{"formula": "PbUF6", "sg": "Cmme, no. 67", "xc": "r2SCAN+U", "U 5f electron count per atom (filled states)": 2.6, "U 5f-band center vs. VBM (occupied states) [eV]": -1.14, "F 2p electron count per atom (filled states)": 5.5, "F 2p-band center vs. VBM (occupied states) [eV]": -4.78}
{"formula": "La8NiSn2", "sg": "C2/m, no. 12", "xc": "r²SCAN", "Sn 5s electron count per atom (filled states)": 1.3, "occupied Sn 5s band centre relative to EF [eV]": -7.25, "Sn 5p electron count per atom (filled states)": 2.8, "occupied Sn 5p band centre relative to EF [eV]": -2.03}
{"formula": "Y2Cu6Ga", "sg": "P-3m1", "xc": "r²SCAN", "Ga 4p electron count per atom (filled states)": 2.9, "occupied Ga 4p band centre relative to EF [eV]": -2.75}
{"formula": "Ba2GaTe", "sg": "Cmcm, no. 63", "xc": "r2SCAN+rVV10", "Ba 5p electron count per atom (filled states)": 6.0, "occupied Ba 5p band centre relative to EF [eV]": -14.25, "Ga 4s electron count per atom (filled states)": 1.5, "occupied Ga 4s band centre relative to EF [eV]": -5.42, "Ga 4p electron count per atom (filled states)": 2.7, "occupied Ga 4p band centre relative to EF [eV]": -1.19}
{"formula": "CsZn2AsH2", "sg": "Cmcm, no. 63", "xc": "r²SCAN", "As 4p electron count per atom (filled states)": 4.7, "As 4p-band center vs. VBM (occupied states) [eV]": -1.32, "H 1s electron count per atom (filled states)": 1.5, "H 1s-band center vs. VBM (occupied states) [eV]": -4.27}
{"formula": "ZrTiAuN", "sg": "Cmcm, no. 63", "xc": "r²SCAN", "N 2p electron count per atom (filled states)": 4.1, "occupied N 2p band centre relative to EF [eV]": -5.32}
{"formula": "Sr2NiRhZn6", "sg": "Fm-3m, no. 225", "xc": "r²SCAN", "Ni 3d electron count per atom (filled states)": 9.1, "occupied Ni 3d band centre relative to EF [eV]": -2.10, "Rh 4d electron count per atom (filled states)": 8.9, "occupied Rh 4d band centre relative to EF [eV]": -2.57, "Zn 3d electron count per atom (filled states)": 10, "occupied Zn 3d band centre relative to EF [eV]": -7.15}
{"formula": "BaAuGa", "sg": "P2_13, no. 198", "xc": "r²SCAN", "Ga 4p electron count per atom (filled states)": 2.8, "occupied Ga 4p band centre relative to EF [eV]": -2.15}
{"formula": "Na2AgBr3", "sg": "Immm", "xc": "r2SCAN+rVV10", "Ag 4d electron count per atom (filled states)": 9.9, "Ag 4d-band center vs. VBM (occupied states) [eV]": -2.10, "Br 4p electron count per atom (filled states)": 5.7, "Br 4p-band center vs. VBM (occupied states) [eV]": -2.34}
{"formula": "Tl3In(AsO4)2", "sg": "C2/m", "xc": "r²SCAN", "O 2p electron count per atom (filled states)": 4.9, "O 2p-band center vs. VBM (occupied states) [eV]": -2.63}
{"formula": "CuZn3Ga", "sg": "Cmcm, no. 63", "xc": "r²SCAN", "Ga 4p electron count per atom (filled states)": 3.3, "occupied Ga 4p band centre relative to EF [eV]": -3.94}
{"formula": "VMn4Al3", "sg": "P4/mmm, no. 123", "xc": "r²SCAN", "V 3d electron count per atom (filled states)": 3.9, "occupied V 3d band centre relative to EF [eV]": -2.09, "Mn 3d electron count per atom (filled states)": 5.8, "occupied Mn 3d band centre relative to EF [eV]": -2.90, "Al 3p electron count per atom (filled states)": 2.6, "occupied Al 3p band centre relative to EF [eV]": -3.85}
{"formula": "Y12Ni5Ga", "sg": "Immm, no. 71", "xc": "r²SCAN", "Y 4d electron count per atom (filled states)": 2.1, "occupied Y 4d band centre relative to EF [eV]": -1.51, "Ni 3d electron count per atom (filled states)": 8.9, "occupied Ni 3d band centre relative to EF [eV]": -2.04, "Ga 4s electron count per atom (filled states)": 1.2, "occupied Ga 4s band centre relative to EF [eV]": -6.00}
{"formula": "Sc2Ti2O5Se2", "sg": "I4/mmm, no. 139", "xc": "r²SCAN", "Sc 3d electron count per atom (filled states)": 1.4, "Sc 3d-band center vs. VBM (occupied states) [eV]": -2.98, "Ti 3d electron count per atom (filled states)": 2.0, "Ti 3d-band center vs. VBM (occupied states) [eV]": -5.72, "O 2p electron count per atom (filled states)": 4.9, "O 2p-band center vs. VBM (occupied states) [eV]": -4.95}
{"formula": "La2ScIr4As3", "sg": "P-4m2", "xc": "r²SCAN", "Ir 5d electron count per atom (filled states)": 8.0, "occupied Ir 5d band centre relative to EF [eV]": -3.13, "As 4s electron count per atom (filled states)": 1.5, "occupied As 4s band centre relative to EF [eV]": -12.38, "As 4p electron count per atom (filled states)": 3.5, "occupied As 4p band centre relative to EF [eV]": -4.86}
{"formula": "Y5Sb4S", "sg": "I4/m, no. 87", "xc": "r2SCAN+rVV10", "Y 4d electron count per atom (filled states)": 2.0, "Sb 5s electron count per atom (filled states)": 1.5, "occupied Sb 5s band centre relative to EF [eV]": -9.68, "Sb 5p electron count per atom (filled states)": 3.9, "occupied Sb 5p band centre relative to EF [eV]": -2.80, "S 3p electron count per atom (filled states)": 4.8}
{"formula": "CaBe2Ge2-type NdIr2Si2", "xc": "r²SCAN", "Nd 5d electron count per atom (filled states)": 2.3, "occupied Nd 5d band centre relative to EF [eV]": -2.92, "Ir 5d electron count per atom (filled states)": 8.1, "occupied Ir 5d band centre relative to EF [eV]": -3.37, "Si 3p electron count per atom (filled states)": 2.7, "occupied Si 3p band centre relative to EF [eV]": -4.12}
{"formula": "Li4Lu2O5", "sg": "Cmmm, no. 65", "xc": "r²SCAN", "Lu 5d electron count per atom (filled states)": 1.4, "Lu 5d-band center vs. VBM (occupied states) [eV]": -3.07, "Lu 4f electron count per atom (filled states)": 14, "Lu 4f-band center vs. VBM (occupied states) [eV]": -1.60, "O 2p electron count per atom (filled states)": 5.1, "O 2p-band center vs. VBM (occupied states) [eV]": -2.35}
{"formula": "RbYbP4O12", "sg": "P2_1/c, no. 14", "xc": "r²SCAN", "P 3p electron count per atom (filled states)": 1.1, "P 3p-band center vs. VBM (occupied states) [eV]": -5.67, "O 2p electron count per atom (filled states)": 5.0, "O 2p-band center vs. VBM (occupied states) [eV]": -2.90}
{"formula": "RbPaOSe2", "sg": "P2_1/m, no. 11", "xc": "r2SCAN+rVV10", "Rb 4p electron count per atom (filled states)": 6.0, "Rb 4p-band center vs. VBM (occupied states) [eV]": -9.46, "Pa 6d electron count per atom (filled states)": 2.4, "Pa 6d-band center vs. VBM (occupied states) [eV]": -2.97, "Pa 5f electron count per atom (filled states)": 1.6, "Pa 5f-band center vs. VBM (occupied states) [eV]": -1.44}
{"formula": "IrPtGe2", "sg": "Pmn2_1, no. 31", "xc": "r²SCAN", "Ge 4p electron count per atom (filled states)": 2.7, "occupied Ge 4p band centre relative to EF [eV]": -4.51}
{"formula": "Ca3PtIn3Si2", "sg": "P-62m, no. 189", "xc": "r²SCAN", "Si 3p electron count per atom (filled states)": 3.6, "occupied Si 3p band centre relative to EF [eV]": -2.01}
{"formula": "Pt12AgSb3", "sg": "P4/mmm", "xc": "r²SCAN", "Pt 5d electron count per atom (filled states)": 9.1, "occupied Pt 5d band centre relative to EF [eV]": -3.45, "Ag 4d electron count per atom (filled states)": 9.8, "occupied Ag 4d band centre relative to EF [eV]": -4.37, "Sb 5s electron count per atom (filled states)": 1.7, "occupied Sb 5s band centre relative to EF [eV]": -10.46}
{"formula": "C8H16Br2S2Se", "sg": "C2/c", "xc": "r2SCAN+rVV10", "C 2p electron count per atom (filled states)": 3.2, "H 1s electron count per atom (filled states)": 0.7, "H 1s-band center vs. VBM (occupied states) [eV]": -5.53, "Se 4p electron count per atom (filled states)": 3.8, "S 3p electron count per atom (filled states)": 3.9, "Br 4p electron count per atom (filled states)": 5.4}
{"formula": "RbCuPaS3", "sg": "Cmcm, no. 63", "xc": "r2SCAN+rVV10", "Rb 4p electron count per atom (filled states)": 6.0, "Rb 4p-band center vs. VBM (occupied states) [eV]": -11.97, "Cu 3d electron count per atom (filled states)": 9.7, "Cu 3d-band center vs. VBM (occupied states) [eV]": -3.10, "Pa 6d electron count per atom (filled states)": 2.5, "Pa 5f electron count per atom (filled states)": 1.9}
{"formula": "Na2BeS2", "sg": "Ibam, no. 72", "xc": "r²SCAN", "S 3p electron count per atom (filled states)": 5.0, "S 3p-band center vs. VBM (occupied states) [eV]": -1.67}
{"formula": "Hf2Co2Sn", "sg": "P4/mbm", "xc": "r²SCAN", "Sn 5p electron count per atom (filled states)": 3.0, "occupied Sn 5p band centre relative to EF [eV]": -3.69}
{"formula": "Ba3CuSn3", "sg": "C2/m, no. 12", "xc": "r²SCAN", "Sn 5p electron count per atom (filled states)": 3.6, "occupied Sn 5p band centre relative to EF [eV]": -1.53}
{"formula": "LiMnSb", "sg": "P4/nmm, no. 129", "xc": "r²SCAN", "Mn 3d electron count per atom (filled states)": 5.5, "Mn 3d-band center vs. VBM (occupied states) [eV]": -3.30, "Sb 5s electron count per atom (filled states)": 1.7, "Sb 5s-band center vs. VBM (occupied states) [eV]": -9.33, "Sb 5p electron count per atom (filled states)": 4.6, "Sb 5p-band center vs. VBM (occupied states) [eV]": -2.34}
{"formula": "Hf2Ti3Bi2", "sg": "C2/m", "xc": "r²SCAN", "Hf 5d electron count per atom (filled states)": 3.1, "occupied Hf 5d band centre relative to EF [eV]": -1.78, "Ti 3d electron count per atom (filled states)": 2.9, "occupied Ti 3d band centre relative to EF [eV]": -1.39, "Bi 6s electron count per atom (filled states)": 1.6, "occupied Bi 6s band centre relative to EF [eV]": -11.90}
{"formula": "CaPd7Sb2", "sg": "I4/mmm, no. 139", "xc": "r²SCAN", "Pd 4d electron count per atom (filled states)": 9.4, "occupied Pd 4d band centre relative to EF [eV]": -2.97, "Sb 5s electron count per atom (filled states)": 1.6, "occupied Sb 5s band centre relative to EF [eV]": -10.31, "Sb 5p electron count per atom (filled states)": 3.3, "occupied Sb 5p band centre relative to EF [eV]": -4.31}
{"formula": "La2B8O15", "sg": "P2/c", "xc": "r²SCAN", "O 2p electron count per atom (filled states)": 4.9, "O 2p-band center vs. VBM (occupied states) [eV]": -3.51}